Computed values

Na substituting for Ta in amorphous TaN, averaged over the different sites
functional: r2SCAN
remark: a learned potential made the glass
Bader charge of Na: 0.82 e
Bader volume of Na: 6.6 Å³
magnetic moment of Na: 0.0 μB
distance from Na to its nearest atom: 2.17 Å

one Na atom on a free-standing 1H-MoS2 sheet missing one complete MoS_6 trigonal prism, relaxed adsorption geometry
functional: r2SCAN+rVV10
Bader charge of Na: 0.86 e
Hirshfeld moment of Na: 0.04 μB
net spin moment: 5 μB
shortest Na-Mo distance: 3.53 Å